{"formula": "Sr₄SbAsO", "sg": "I4mm", "case": "C substitutional on As, in the growth regime where the defect forms most readily", "xc": "r²SCAN+rVV10 with HSE06 band edges", "defect formation energy of the +2 charge state for E_F at the valence band edge [eV]": 2.35, "defect formation energy of the +1 charge state for E_F at the valence band edge [eV]": 2.37, "defect formation energy of the 0 charge state for E_F at the valence band edge [eV]": 2.79, "defect formation energy of the -1 charge state for E_F at the valence band edge [eV]": 3.73}
{"formula": "Hg₂ZnS₃", "sg": "Cmc2₁", "case": "antisite Zn on the Hg sublattice, in the growth regime where the defect forms most readily", "xc": "r²SCAN with HSE06 band edges", "defect formation energy of the +2 charge state for E_F at the valence band edge [eV]": 0.81, "defect formation energy of the 0 charge state for E_F at the valence band edge [eV]": 0.04}